DFT results

Ba4HfO12Ti2Zr in No. 139, +0.5% isotropic strain within the (001) plane
functional: PET-OMat-S (machine-learned potential)
E(ε) − E(0): 0.705 meV/atom
average in-plane stress (tensile positive): 1.578 GPa

ordered W0.5Mo0.5Te2, ultrathin sheet, strained +1.6% along both in-plane axes
functional: GGA-PBEsol
E(ε) − E(0): 6.087 meV/atom
mean in-plane 2D stress (positive = tensile): 1.676 N/m

BaHg2Si2Se7 in Pc, +2% biaxial strain in the (001) plane
functional: PET-MAD-S 1.6 (machine-learned potential)
E(ε) − E(0): 2.211 meV/atom
average in-plane stress (tensile positive): 0.566 GPa

C2GeTi in No. 186, (0001) plane strained biaxially by +1.6%, remaining dimensions unchanged
functional: DFT-LDA
E(ε) − E(0): 7.883 meV/atom
average in-plane stress (tensile positive): 6.617 GPa

magnesium mercury zinc sulfide MgHg3Zn2S6 in No. 156, -2.25% axial strain along [0001] at fixed cross-section
functional: GGA-PBE
E(ε) − E(0): 4.281 meV/atom
axial stress under uniaxial loading (tensile positive): -2.355 GPa

GST-124, ultrathin sheet, strained +0.75% along both in-plane axes
functional: GGA-PBE
E(ε) − E(0): 0.639 meV/atom
mean in-plane 2D stress (positive = tensile): 0.778 N/m
hole effective mass (harmonic mean over directions): 0.241 m₀

SnSi4Ge11 in Pm, +2% biaxial strain in the (010) plane
functional: GFN1-xTB (tight binding)
E(ε) − E(0): 7.473 meV/atom
average in-plane stress (tensile positive): 2.465 GPa

iron nickel oxide FeNi2O4 in No. 227, +1.5% isotropic strain within the (001) plane
functional: MACE-MPA-0 (machine-learned potential)
E(ε) − E(0): 3.014 meV/atom
average in-plane stress (tensile positive): 3.071 GPa

Fe4Pt3Pd intermetallic in No. 65, +1% isotropic strain within the (010) plane
functional: EAM (force field)
E(ε) − E(0): 2.323 meV/atom
average in-plane stress (tensile positive): 2.885 GPa

scandium gallium aluminum oxide Sc2GaAlO6 in No. 8, uniaxially strained by -2% along [010]
functional: r²SCAN
E(ε) − E(0): 4.248 meV/atom
axial stress under uniaxial loading (tensile positive): -6.288 GPa

alpha-cristobalite SiO2 in P43212, -1% uniaxial strain along [110]
functional: Vashishta (force field)
E(ε) − E(0): 0.228 meV/atom
axial stress under uniaxial loading (tensile positive): -0.533 GPa

ordered GaP0.5As0.5 in No. 26, +3.6% axial strain along [010] at fixed cross-section
functional: GGA-PBE
E(ε) − E(0): 10.96 meV/atom
axial stress under uniaxial loading (tensile positive): 4.427 GPa

CCrNTi in No. 160, -2% isotropic strain within the (0001) plane
functional: SevenNet-l3i5 (machine-learned potential)
E(ε) − E(0): 12.06 meV/atom
average in-plane stress (tensile positive): -10.47 GPa

CaCu5-type Co5Y, (0001) plane strained biaxially by +2.25%, remaining dimensions unchanged
functional: PET-OMat-S (machine-learned potential)
E(ε) − E(0): 11.48 meV/atom
average in-plane stress (tensile positive): 5.695 GPa

barium strontium zirconium oxide BaSrZr2O6 in No. 38, +3.6% isotropic strain within the (001) plane
functional: rigid-ion Morse (force field)
remark: doubtful
E(ε) − E(0): 36.10 meV/atom
average in-plane stress (tensile positive): 10.37 GPa

RuCo4Si10 in I4/mmm, +2% biaxial strain in the (001) plane, other dimensions held
functional: PET-OMat-S (machine-learned potential)
E(ε) − E(0): 8.829 meV/atom
average in-plane stress (tensile positive): 5.063 GPa

Cu2InGaO4 in P-3m1, +1% uniaxial strain along [0001]
functional: MACE-MPA-0 (machine-learned potential)
E(ε) − E(0): 1.126 meV/atom
axial stress under uniaxial loading (tensile positive): 2.769 GPa

Ru2GeSi in Pmn21, -1% biaxial strain in the (001) plane
functional: MACE-MPA-0 (machine-learned potential)
E(ε) − E(0): 2.986 meV/atom
average in-plane stress (tensile positive): -3.373 GPa

platinum nickel germanide PtNi3Ge4 in No. 26, uniaxially strained by +1.5% along [100]
functional: SevenNet-0 (machine-learned potential)
E(ε) − E(0): 0.469 meV/atom
axial stress under uniaxial loading (tensile positive): 0.706 GPa

BaO6SrTiZr in No. 25, +1.5% isotropic strain within the (001) plane
functional: GGA-PBEsol
E(ε) − E(0): 5.697 meV/atom
average in-plane stress (tensile positive): 4.520 GPa

Al2As2BiIn2Sb in No. 25, -3% axial strain along [010] at fixed cross-section
functional: GGA-PBE
E(ε) − E(0): 6.975 meV/atom
axial stress under uniaxial loading (tensile positive): -2.566 GPa

indium(II) sulfide in No. 58, +4.5% [100]/[001] shear strain
functional: MACE-MPA-0 (machine-learned potential)
remark: doubtful: it relaxed to a cell whose proportions differ from the given one's by over 8%
E(ε) − E(0): 1.917 meV/atom
shear stress component: 0.552 GPa

MgZnO2 in Pmn21, -2% uniaxial strain along [010]
functional: GGA-PBE
E(ε) − E(0): 2.007 meV/atom
axial stress under uniaxial loading (tensile positive): -2.381 GPa

cobalt nickel silicide Co4NiSi10 in No. 166, +0.8% isotropic strain within the (10-10) plane
functional: GFN1-xTB (tight binding)
E(ε) − E(0): 1.015 meV/atom
average in-plane stress (tensile positive): 1.410 GPa

cobalt platinum nickel silicide CoPtNi2Si4 in No. 6, +2% isotropic strain within the (001) plane
functional: SevenNet-l3i5 (machine-learned potential)
E(ε) − E(0): 5.673 meV/atom
average in-plane stress (tensile positive): 3.451 GPa

WMoS2Te2, sheet, +2% biaxial strain in its plane
functional: GGA-PBEsol
E(ε) − E(0): 9.651 meV/atom
mean in-plane 2D stress (positive = tensile): 2.438 N/m

Sc2InAl3N6 in Cm, -4.5% biaxial strain in the (001) plane, other dimensions held
functional: PET-OMat-S (machine-learned potential)
E(ε) − E(0): 73.95 meV/atom
average in-plane stress (tensile positive): -28.60 GPa

strontium aluminum hafnium oxide SrAl2HfO6 in No. 44, (100) plane strained biaxially by +3%, remaining dimensions unchanged
functional: PET-OMat-S (machine-learned potential)
E(ε) − E(0): 23.65 meV/atom
average in-plane stress (tensile positive): 10.93 GPa

ordered Ga0.5Al0.5 in No. 166, (0001) plane strained biaxially by -3%, remaining dimensions unchanged
functional: GGA-PBEsol
remark: doubtful: the k-mesh, or the interpolation on it, may be too coarse
E(ε) − E(0): 15.92 meV/atom
average in-plane stress (tensile positive): -5.027 GPa

ordered Ta0.5Nb0.5N in No. 187, +1% isotropic strain within the (11-20) plane
functional: PET-MAD-S 1.6 (machine-learned potential)
E(ε) − E(0): 3.428 meV/atom
average in-plane stress (tensile positive): 5.103 GPa

Br3Cl3Cs2Pb2 in No. 166, +2% isotropic strain within the (0001) plane
functional: SevenNet-0 (machine-learned potential)
E(ε) − E(0): 2.194 meV/atom
average in-plane stress (tensile positive): 0.429 GPa

hexagonal GST147, -0.8% isotropic strain within the (0001) plane
functional: rVV10
E(ε) − E(0): 0.901 meV/atom
average in-plane stress (tensile positive): -0.549 GPa